Calculated properties

Compound & System & Functional & Remark & Quadrupole coupling C_Q of ⁶⁷Zn [MHz] \\
\hline
reduced-density amorphous InGaZnO4 (ρ = 5.53 g cm⁻³) & Zn atom (bonded to 4 O; 3.85 Å from the defect) at interstitial H (charge -1; as H on metal; nearest metals Zn at 1.6 Å, In at 2.0 Å, Zn at 3.2 Å, Zn at 3.3 Å and In at 3.7 Å) & HSE06 on r²SCAN geometries & such values missed their lab check; a learned potential made the glass; usually not the lowest form at this charge & -34.2 \\